| Formula | Symmetry | Method | Unit-cell parameter a [Å] | Cell length b [Å] | Unit cell dimension c [Å] | D_calc [g/cm³] | Average distance from each atom to its closest neighbor [Å] |
|---|---|---|---|---|---|---|---|
| InAl₃AsSb₃ | Amm2 | r²SCAN | 4.363 | 8.687 | 12.31 | 4.528 | 2.592 |